Crystal  Symmetry  System  Functional  Remark  Result  measured
tetragonal Zr₅Ti₄Ir₄ (110)  I4/m  d_slab = 7.5 Å  DFT (PBEsol)  -  density of states N(E) averaged over approximately EF ± 0.2 eV 1.346 states/eV per atom  -
monoclinic silicon(IV) oxide  P2₁  Pd replacing Si (site 2 of 2), on 1 of 16 sublattice sites  DFT (PBEsol)  -  calculated widest gap in the density of states around EF 2.203 eV; calculated highest occupied to lowest unoccupied eigenvalue gap 0.431 eV  undoped SiO2 (amorphous, fused silica): band gap = 9.0 eV (298 K)
triclinic InGa₃Al₂As₂Sb₄  P1  -  DFT (r2SCAN)  -  heat of formation -0.31 eV per atom  -
cubic CaPtSi  P2₁3  -  mBEEF  -  density of states N(E) averaged over approximately EF ± 0.4 eV 0.282 states/eV per atom  -
orthorhombic ordered In₀.₂₅Al₀.₇₅N  Cmmm  -  DFT (LDA)  -  calculated widest gap in the density of states around EF 2.946 eV; calculated highest occupied to lowest unoccupied eigenvalue gap 2.946 eV  -
orthorhombic Ir₅Rh₄  Immm  -  HISS  -  density of states N(E) averaged over approximately EF ± 0.2 eV 0.705 states/eV per atom  -
Mg4Ag3Ga  P4/mmm  In substituting for Mg (8-fold site), 1 in 16  TM  doubtful  density of states N(E) averaged over approximately EF ± 0.4 eV 0.328 states/eV per atom  -
monoclinic ZrTi₂Sn₂S₁₀  C2/m  -  SOGGA  -  calculated direct band gap 0.642 eV  -
Nb5Co6Pt  Immm  -  DFT (LDA)  doubtful: it includes the strain energy of another functional's geometry  heat of formation -0.18 eV per atom  -
monoclinic Cu₂SiS₃ (010)  -  d_slab = 11.0 Å  DFT (r2SCAN)  -  electron affinity χ 4.60 eV  -
CaHfS3  Pnma  (100) surface, 10.4 Å film  hybrid DFT (HSE06)  -  electron affinity χ 4.03 eV  -
cubic dipotassium hexafluoromanganate  -  -  DFT (r2SCAN)  -  highest spin moment of any atom 2.572 μB  -
hexagonal Pt₂Si₃  P6₃/mmc  Pb replacing Pt, on 1 of 12 sublattice sites  DFT (PBEsol)  -  substitution energy E_sub 3.98 eV  -
monoclinic Si₄CSn₃  Cm  -  HISS  -  calculated bandgap 0.00 eV  -
monoclinic MoVSe₄  Pm  2D form, number of layers: 1  PBEsol+DMFT  -  max. long-lived d moment (PM state) 0.458 μB; largest unscreened (instantaneous) d-shell local moment 1.851 μB; quasiparticle mass enhancement 1.364  -
tetragonal Sn₃PbSSeTe₂  I4mm  -  DFT (PBEsol)  -  volume 28.8 Å^3/atom  -
CdHg2S3  Cmc21  Cu substituting for Hg, 1 in 12  r²SCAN+D4  doubtful  total spin moment per cell 0.472 μB; highest spin moment of any atom 0.172 μB  -
TlMnAlF6  P312  -  hybrid DFT (HSE06)  -  calculated widest gap in the density of states around EF 5.369 eV; calculated highest occupied to lowest unoccupied eigenvalue gap 5.369 eV; highest spin moment of any atom 4.475 μB  -
monoclinic NiV₂Se₄  C2/m  -  DFT (r2SCAN)  -  density of states N(E) averaged over approximately EF ± 0.2 eV 0.677 states/eV per atom  -
CoO₈Cl₂  -  2D form  hybrid DFT (HSE06)  -  calculated widest gap in the density of states around EF 4.917 eV; calculated highest occupied to lowest unoccupied eigenvalue gap 4.917 eV; highest spin moment of any atom 2.723 μB  -
cubic ZrV₄W  F-43m  neutral vanadium on the W site, pure-element reservoirs, 24-atom supercell  vdW-DF  doubtful: it includes the strain energy of another functional's geometry  formation enthalpy 0.62 eV  -
tetragonal Mn₃Fe₄ (100)  I4mm  d_slab = 3.7 Å  DFT (PBEsol)  doubtful  surface formation energy 3.35 J m⁻²  -
tetragonal ZrPt₇Ge₂ (100)  I4/mmm  d_slab = 6.0 Å  DFT (r2SCAN)  -  mean nearest-neighbour distance 2.563 Å; slab thickness between the outermost nuclei 4.336 Å; minimum atomic pair distance r_min 2.467 Å  -
Ti2NbSn  P42/mmc  -  HSEsol  -  density of states N(E) averaged over approximately EF ± 0.4 eV 0.960 states/eV per atom  -
monoclinic MgIrO₄  P2₁/c  -  MACE-MPA-0 (machine-learned potential)  -  bulk elastic modulus 140 GPa  -
orthorhombic Al₃PAsSb  C222₁  neutral Sb on the P site, pure-element reservoirs, 24-atom supercell  PET-MAD-S 1.6 (machine-learned potential)  -  formation enthalpy 1.15 eV  -
cubic Rh₂CuSi  Fm-3m  Mn replacing Cu, on 1 of 8 sublattice sites  DFT (PBEsol)  -  substitution energy E_sub -0.12 eV  -
tetragonal Ti₃Pd₅  P4/mmm  In replacing Ti (next to 10 Pd and 4 Ti), on 1 of 12 sublattice sites  MACE-MPA-0 (machine-learned potential)  -  substitution energy E_sub 0.58 eV  -
CuSiO3  Pmma  Cl substituting for O (2-fold site), 1 in 18  rVV10  not the ground state  substitution energy E_sub 3.23 eV  -
orthorhombic Cs₄TlBi₃  Pmm2  neutral Bi-site vacancy (site 2 of 3), supercell of 32 atoms  N12  -  density of states N(E) averaged over approximately EF ± 0.4 eV 0.536 states/eV per atom  -
rhombohedral MgIr₂Zn₆ (11-20)  R-3m  d_slab = 14.6 Å  hybrid DFT (HSE06)  -  calculated bandgap 0.00 eV  -
monoclinic NiSn₆Bi (110)  C2/m  d_slab = 10.3 Å  SevenNet-l3i5 (machine-learned potential)  -  surface formation energy 0.37 J m⁻²  -